{"compound": "oxygen vacancy with incorporated nitrogen near the interface between amorphous HfO₂ and the amorphous In₃GaZn₂O₈ beneath it", "system": "d_int = 0.0 Å (in a-HfO₂, from interface #2)", "method": "TASK", "remark": "one site in one model; the glass itself may hold the carrier; includes a wider rearrangement of the stack; the same calculation in HSE06 missed its lab check", "transition level above valence band of amorphous In3GaZn2O8 (+4/+3) [eV]": 0.26, "transition level above valence band of amorphous In3GaZn2O8 (+3/+2) [eV]": 0.35, "transition level above valence band of amorphous In3GaZn2O8 (+2/-1) [eV]": 0.97}